Simulation summary

Within r²SCAN, tin impurity atoms dissolved in tantalum mononitride (TaN) in #189 (Δμ<sub>i</sub> ≤ 0 and vacancy E<sub>f</sub> ≥ 0 as the only bounds on the rich limits, no limits from other compounds) (remark: this method missed its lab check; may not be converged with the cell's size; this route is in doubt) is found to have an equilibrium activation energy of diffusion by Ta vacancies, from its most stable site (Ta-rich) of 7.64 eV and an equilibrium activation energy of diffusion by Ta vacancies, from its most stable site (N-rich) of 4.94 eV.

Within r²SCAN, zirconium impurity atoms dissolved in tantalum heminitride (Ta<sub>2</sub>N) in #162 (Δμ<sub>i</sub> ≤ 0 and vacancy E<sub>f</sub> ≥ 0 as the only bounds on the rich limits, no limits from other compounds) (remark: this method missed its lab check) is found to have an equilibrium activation energy of diffusion by Ta vacancies, from its most stable site (Ta-rich) of 6.17 eV and an equilibrium activation energy of diffusion by Ta vacancies, from its most stable site (N-rich) of 4.63 eV.